## gallium nitride (GaN), B(Ga)-Be(i) pair, charge 0
r²SCAN results
remark: such values missed their lab check
initial-state N 1s binding-energy shift from the perfect crystal (one atom 1.2 Å from the defect's centre): -0.31 eV
initial-state N 1s binding-energy shift from the perfect crystal (one atom 2.0 Å from the defect's centre, the lower in value of 2 sorts there): -0.11 eV
initial-state N 1s binding-energy shift from the perfect crystal (mean over 2 atoms 2.0 Å from the defect's centre, the higher in value of 2 sorts there): 0.34 eV
initial-state N 1s binding-energy shift from the perfect crystal (mean over 2 atoms 3.7 Å from the defect's centre): -0.46 eV
initial-state N 1s binding-energy shift from the perfect crystal (one atom 3.9 Å from the defect's centre): -0.02 eV